First-principles data

| Compound | Case | Method | Remark | Ionisation energy [eV] |
|---|---|---|---|---|
| ZnSn3O4 | sheet | DFT-PBE | doubtful | 5.32 |
| rhombohedral Al4C3 | (11-20)-oriented surface, t_film = 8.3 Å | BLYP | - | 4.32 |